First-principles data

At the optB88-vdW//r²SCAN+rVV10 level, the reaction CoCp2 → Co(C5H5)* + C5H5* (CoCp2 = bis(cyclopentadienyl)cobalt) at a full inhibitor layer of acetylacetone (enol) (bound by Hacac → C5H7O2* + ½ H2; 2.7 per nm²) on pristine Cu(111) (1.48 nm² cell) (remark: not checked against measurements; the inhibitors move aside, over an unknown barrier) shows a reaction energy from the separated reactants to the adsorbed products of -0.36 eV.
At the RPBE//r²SCAN+rVV10 level, the reaction Cu(acac)2* → Cu vacancy + Cu(acac)2(g) at a top Cu atom (originally bonded to 4 Cl) on (001) facet of CuCl₂ (1.67 nm² cell) (remark: not checked against measurements; a lower magnetic state may exist; a state is an ion pair, not a neutral adsorbed molecule; a state may be metastable; an electron also moves, which the equation doesn't show; its electronic state is in doubt) shows a desorption energy of the volatile etch product of -0.03 eV.
At the ωB97M-V//ωB97X-D3(BJ) level, the gas-phase dissociative ionization e⁻ + MoCl(OMe) → MoCl + OCH3⁺ (rearranged) + 2 e⁻ (remark: not checked against measurements) shows an Eth (thermochemical, 0 K) of 10.68 eV.
At the ωB97M-V//ωB97X-D3(BJ) level, the gas-phase dissociation SnEtCl⁺ → SnEt + Cl⁺ (remark: not checked against measurements) shows an energy change on dissociation at 0 K of 8.86 eV.
According to r²SCAN on r²SCAN+rVV10 geometries, the reaction Si-O + H2 → Si-H + H-O of one molecule with one Si-O bond in amorphous SiOCN with 11% H (modelled as Si40O40N18C10H14) (at one 1.63 Å bond picked as typical, with the attacked Si bonded to 3 O and 1 C, and the leaving O to 2 Si at an angle of 160° to the bond) (remark: barely checked against measurements; the glass is a bond-switching model; probably about 0.2 eV too low, to judge by coupled cluster on molecules) has a transition state energy ETS (referenced to the free gas and pristine glass) of 2.96 eV and an activation energy Ea from the lowest-energy pre-reaction state at the bond of 2.65 eV.
According to r²SCAN-D4//ωB97X-D3(BJ), electron-impact ion-pair formation from gas-phase SiH₄ giving SiH₃⁺ and H⁻ (remark: not checked against measurements) has an Eth (thermochemical, 0 K) of 11.37 eV.
At the transition-state theory on ωB97M-V//r²SCAN+rVV10 level, the reaction OH* + SiMe3(NHSiMe3) → hmds* + H2O (SiMe3(NHSiMe3) = hexamethyldisilazane) on amorphous HfO₂ with 6.7×10¹⁴ OH/cm² (1.19 nm² cell, gas at 10 Pa) (remark: r2SCAN+rVV10 missed its lab check on sticking probabilities; one patch of a glass that a learned potential made; with estimated vibrations) shows a log10 of the net turnover frequency in s⁻¹ at 150 °C, neglecting competing reactions of -9.0, a log10 of the net turnover frequency in s⁻¹ at 250 °C, neglecting competing reactions of -7.6, a log10 of the net turnover frequency in s⁻¹ at 350 °C, neglecting competing reactions of -6.6 and a log10 of the net turnover frequency in s⁻¹ at 450 °C, neglecting competing reactions of -5.9.
At the r²SCAN molecular dynamics level, one impact of a neutral 6.8 eV Xe atom on pristine Pt(111) (incident at 30° from the normal, on a line that passes 0.41 Å from Pt at the top and 0.81 Å from Pt 2.3 Å below the top, slab at 0 K) (remark: one trajectory, not a mean) shows a peak depth of the impinging Xe relative to the slab's highest atom (negative on the vacuum side) of -1.85 angstrom, a minimum projectile–Pt separation during the impact of 2.06 angstrom and a maximum Pt recoil energy in the slab of 3.31 eV.
At the r2SCAN level, N on O's site in amorphous InGaZnO4 (at an O site originally bonded to Ga at 1.84 Å, Ga at 1.88 Å, Zn at 2.03 Å) (remark: a learned potential made the glass; not checked against measurements, and a related check on crystals missed; the RPA puts such levels lower in energy; one site in one model) shows a (−/+) defect level below the bottom of the conduction band of 0.71 eV.
According to ωB97M-V//r²SCAN+rVV10, the etch reaction AlF3(s) + Hacac(g) → AlF2(acac)(g) + HF(g) of AlF₃ bulk phase (R-3c) (remark: only r2SCAN+rVV10 has a lab check's verdict) has an overall reaction energy per atom removed of 2.04 eV.
According to HISS, V_O near the a-HfO₂/a-InGaZnO₄ interface (1.8 Å into the amorphous HfO2 from interface 2, at a site bonded to 3 Hf) (remark: one site in one model; one charge is only metastable; the defect moves or rebonds away from this site; the carrier is trapped on other atoms nearby; not converged with the cell's size; a lower structure may be missing; the same calculation in HSE06 missed its lab check) has a trap energy ET − EV for the +2/0 transition, with respect to the a-InGaZnO₄ valence band of 4.93 eV.
At the HSE06 level, polar orthorhombic Hf₀.₅Zr₀.₅O₂ (space group Pca2_1) with 3.12% of the cations replaced by Ge and 3.12% by Ti (stress-free, one quasi-random Hf15Zr15GeTiO64 cell) (remark: not checked against measurements) shows a unit-cell dimension a of 5.279 angstrom, a cell length b of 5.025 angstrom and a unit-cell parameter c of 5.060 angstrom.
At the r2SCAN level, AlPt₂ (Pmma, #51) (r2SCAN structure, axes b < c < a) shows a Sharvin conductance per unit area through the (111) plane of 0.156 ×10¹⁵ S/m².
According to r2SCAN, Mo on Ir's site in fcc Ir (Fm-3m) (remark: the same calculation in PBEsol missed its lab check) has a diagonal component of the isotropic elastic dipole tensor, P11 = P22 = P33 (positive for lattice expansion) of 2.3 eV.
According to r²SCAN ΔSCF on r²SCAN+rVV10 geometries, a C atom (bonded to 3 H and C) of intact adsorbed MeCHO on a-Al₂O₃ with OH coverage of 7.2 nm⁻² (coverage 0.90 per nm²) (remark: one small patch, and a learned potential made the glass; the surface is metastable, as it has a lower form; at best metastable, as a reacted form is lower; less sure, as electrons probably drifted into a level that the hole pulls down) has a C 1s core-level binding energy (CLBE, from the surface's pre-adsorption vacuum level, aligned to one measured peak) of 291.55 eV.
At the transition-state theory on RPBE with r²SCAN+rVV10's prefactor level, one W ad-atom on W(110) covered by 1.0 ML of pseudomorphic Ag (remark: not checked against measurements; the clean slab's structure differs between functionals; the added element's arrangement is assumed; the prefactor is assumed, and may be tenfold off) shows a rate per path of the adatom exchange mechanism with a surface-layer atom at 25 °C of 580000 s⁻¹, a rate per path of the adatom exchange mechanism with a surface-layer atom at 100 °C of 1.2e+07 s⁻¹, a rate per path of the adatom exchange mechanism with a surface-layer atom at 250 °C of 3.5e+08 s⁻¹ and a rate per path of the adatom exchange mechanism with a surface-layer atom at 400 °C of 2.3e+09 s⁻¹.